- the gas-phase dissociative ionization e⁻ + GeF3(OH) → GeF2(OH)⁺ + F + 2 e⁻: ωB97M-V//ωB97X-D3(BJ) (remark: not checked against measurements) thermochemical onset at 0 K 14.51 eV